crystal, space group, theory, net magnetization [μB per atom]
Rb2LiBiBr6, Fm-3m, r²SCAN+rVV10, 0.00